First-principles data

TaVCrRu (P4mm, No. 99) / DFT-PBEsol / elastic-constant Debye temperature T_D: 410.7 K
NbW2VC4 (Cmm2) / DFT-PBEsol / elastic-constant Debye temperature T_D: 631.3 K
Hg3Zn4S7 (I-4m2) / DFT-PBEsol / elastic-constant Debye temperature T_D: 243.2 K
FeRuRhGe (F-43m) / DFT-PBEsol / elastic-constant Debye temperature T_D: 416.9 K
TiMoN2 (Pnnm) / DFT-PBEsol / elastic-constant Debye temperature T_D: 834.5 K
Hg3ZnTe4 (Pm) / DFT-PBEsol / elastic-constant Debye temperature T_D: 148.9 K
Ba2SH2 (P-3m1) / DFT (LDA) / elastic-constant Debye temperature T_D: 253.0 K
Sr₂AuAs (R3m, No. 160) / PET-MAD-S 1.6 (machine-learned potential) / elastic-constant Debye temperature T_D: 174.2 K
RbTe (Pbam, No. 55) / DFT (r2SCAN) / elastic-constant Debye temperature T_D: 137.4 K
ordered BeSe₀.₄Te₀.₆ (I4̄m2, No. 119) / DFT-PBEsol / elastic-constant Debye temperature T_D: 367.6 K
TiTaVRh (F-43m) / DFT-PBEsol / elastic-constant Debye temperature T_D: 349.6 K
Zn₄SSeTe₂ (P3m1, No. 156) / DFT-PBEsol / elastic-constant Debye temperature T_D: 253.9 K
BaPtGa (P6̄m2, No. 187) / DFT-PBEsol / elastic-constant Debye temperature T_D: 133.8 K
Ca2SrO3 (P-3m1) / DFT (r2SCAN) / elastic-constant Debye temperature T_D: 569.0 K
TaNbP2 (Pmm2) / HSE12s / elastic-constant Debye temperature T_D: 505.3 K
Ba₂CoAl (R3m, No. 160) / DFT-PBEsol / elastic-constant Debye temperature T_D: 93.01 K